Simulation summary

Q: What does DD-RSH-CAM give for a Gd substitutional on Si in alpha-Si₃N₄ (at the 6c position, 4 × N at ⟨d⟩ = 1.74 Å) (remark: this charge state isn't settled)?
A: The minimum Gd–N interatomic distance in charge state +3 is 2.26 angstrom, the off-center distance of the Gd dopant, charge state +3 is 2.21 angstrom, the minimum Gd–N interatomic distance in charge state +1 is 2.22 angstrom, the off-center distance of the Gd dopant, charge state +1 is 2.01 angstrom, the minimum Gd–N interatomic distance in charge state -1 is 2.11 angstrom and the off-center distance of the Gd dopant, charge state -1 is 0.20 angstrom.